Simulation summary

We ran PBEsol on Mn3Al3Si2Ge [Fmm2] and found that its cell volume per atom is 12.2 Å³ per atom.